First-principles data

ordered Hf0.5Zr0.5O2 (Pc), Ti at the Hf position next to Y at the Hf position, polar orthorhombic phase, Hf and Zr in alternate (001) planes, charge -1
functional: r2SCAN
remark: such values missed their lab check
initial-state O 1s binding-energy shift from the perfect crystal (one atom 0.9 Å from the defect's centre): 0.16 eV
initial-state O 1s binding-energy shift from the perfect crystal (one atom 2.2 Å from the defect's centre): -0.34 eV
initial-state O 1s binding-energy shift from the perfect crystal (one atom 2.5 Å from the defect's centre, the lower in value of 2 sorts there): -0.47 eV
initial-state O 1s binding-energy shift from the perfect crystal (one atom 2.5 Å from the defect's centre, the higher in value of 2 sorts there): 0.08 eV
initial-state O 1s binding-energy shift from the perfect crystal (one atom 2.6 Å from the defect's centre): -0.13 eV
initial-state O 1s binding-energy shift from the perfect crystal (one atom 2.8 Å from the defect's centre): -0.46 eV

amorphous indium-zinc oxide (1:5 In:Zn), O atom (bonded to 4 Zn; 2.82 Å from the defect) at an O vacancy holding two H (charge +2; as one H on metal and a hydroxyl; the missing O was bonded to 4 Zn; nearest metals Zn at 1.7 Å, Zn at 2.0 Å, Zn at 2.2 Å, Zn at 2.6 Å and In at 3.1 Å)
functional: r2SCAN
remark: such values missed their lab check; a learned potential made the glass; includes a lasting rearrangement of the glass
quadrupole coupling C_Q of ¹⁷O: -2.56 MHz
field-gradient asymmetry η: 0.51

aqueous cleavage of the Si-H bond of SiH2(CH3)-H (a cluster model of hydrogen-rich SiC or SiCO) by HF, 3 further explicit waters, etchant at 1 mol/L, direct path with no adduct
functional: LC-ωPBE-D3(BJ)/SMD//B3LYP-D4
remark: this method missed its lab check
Gibbs energy of the reactant complex relative to the separated reactants (25 °C): 25.4 kJ/mol
Gibbs energy of the transition state relative to the separated reactants (Si-F forms, Si-H breaks and 4 H transfers, 25 °C): 97.9 kJ/mol
Gibbs energy of the product complex relative to the separated reactants (25 °C): -51.2 kJ/mol

SiO2-covered 4H-SiC(1-100), C atom (bonded to 1 O at 1.43 Å and 2 Si at 1.86 Å; 3.1 Å from the defect's centre; 0.4 Å into the 4H-SiC from the interface) at a Si dangling bond (backed by three C) with added H (charge +1; spin moment 1 μB; 0.5 Å into the amorphous SiO2 from the interface) in a stack
functional: HSE06
remark: one small model of the interface; the defect has rebonded away from its first site
intrinsic-atomic-orbital (IAO) charge of C (ground state): -0.40 e

amorphous indium gallium zinc oxide with an atomic ratio of In:Ga:Zn = 2:1:1, Ga atom (bonded to 4 O; 3.43 Å from the defect) at an O vacancy holding one H (charge -1; as H on metal; the missing O was bonded to 1 In, 1 Ga and 1 Zn; nearest metals Ga at 1.5 Å, In at 1.9 Å, Zn at 2.4 Å, Ga at 3.4 Å and Ga at 3.6 Å)
functional: HSE06 on r2SCAN geometries
remark: such values missed their lab check; a learned potential made the glass; it may ionize in a larger cell; metals trap two of the electrons, and in HSE06 such forms are almost never as stable as charge +1
quadrupole coupling C_Q of ⁷¹Ga: 19.3 MHz

α-cristobalite SiO2(101) with 4.9 Cl per nm², etch step (*O)SiCl3 + HCl(g) + H2O(g) → *OH + H2O(g) + SiCl4(g) (HCl breaking the last Si-O back bond, with H2O as the proton's relay; once the site has reacted with 2 HCl), 1.63 nm² cell
functional: HSE06-D3(BJ)//r2SCAN+rVV10
remark: not checked against measurements
co-adsorption energy of both molecules before reaction (negative if bound): -0.62 eV
reaction energy (from the separated reactants to the separated products): 0.44 eV
reaction energy (from the separated reactants to the adsorbed products, before desorption): -0.71 eV
desorption energy of both gaseous products: 1.15 eV

bare, unpassivated (100) MgO, surface Mg atom (bonded to 5 O, and to F of the adsorbate; level with the adsorbate-free surface's top heavy atom) beside intact adsorbed XeF2, coverage 0.71 per nm²
functional: HSE06 ΔSCF on r2SCAN+rVV10 geometries
remark: its lab check passed, but had no case like this; at best metastable, as a reacted form is lower
core-level Mg 2p3/2 binding-energy shift (relative to the substrate's own line): 0.61 eV

EtCp* → cyclo[C(CHCH3)CHCHCHCH]* + H* on Rh(100)
functional: r2SCAN+rVV10//rev-vdW-DF2
remark: the same calculation in rev-vdW-DF2 missed its lab check
activation barrier from the adsorbed reactant: 0.17 eV

the reaction CH3C(CH2)CH3* → CH3C(CH)CH3* + H* on Al/Ru-terminated RuAl(110)
functional: RPBE//rev-vdW-DF2
activation barrier from the adsorbed reactant: 0.34 eV
energy of the transition state relative to the gas-phase reactant: 0.15 eV

the gas-phase reaction TiBr(OMe)3 → TiBr(OMe)2 + OMe
functional: a collision-limit estimate on ωB97M-V//PBE0-D3(BJ)
remark: not checked against measurements; unsure, as CCSD(T) disagrees
log10 of an upper bound on the high-pressure rate constant in s⁻¹ (200 °C): -21.3
log10 of an upper bound on the high-pressure rate constant in s⁻¹ (300 °C): -14.1
log10 of an upper bound on the high-pressure rate constant in s⁻¹ (400 °C): -9.1

AlH(iPr-amd) adsorbed on Al/Cu-terminated η2-CuAl(001) (axes b < c < a), iPr-amd: N,N'-diisopropylacetamidinate
functional: rev-vdW-DF2
Al-N bond length within the adsorbate: 1.97 Å
longest C-N bond length within the adsorbate: 1.57 Å
Al-H bond length within the adsorbate: 1.60 Å

amorphous gallium-zinc oxide (1:5 Ga:Zn), Zn atom (neighbours O at 1.94, 1.96 and 2.02 Å; H at 1.73 Å; nearest metal Zn at 2.89 Å; 1.73 Å from the defect) at an O vacancy holding two H (charge +2; as one H on metal and a hydroxyl; the missing O was bonded to 4 Zn; nearest metals Zn at 1.9 Å, Zn at 2.0 Å, Zn at 2.4 Å, Zn at 2.7 Å and Zn at 3.5 Å)
functional: LAK ΔSCF on r2SCAN geometries
remark: not checked against measurements; a learned potential made the glass; without the cell's charged background, about 0.2 eV higher per unit of positive charge
core-level Zn 2p binding-energy shift (relative to its element's mean in the defect-free film): 0.31 eV